DFT results

We ran r2SCAN on GaAl4N2As3 in I-4m2 and found that its lowest optical phonon at the zone centre (negative if imaginary) is 72.34 cm⁻¹.